Simulation summary

r2SCAN predicts that tetragonal AlGaBeTe₄ in No. 82 (+1.6% equibiaxial strain in (001)) has a volume of 29.6 Å3/atom.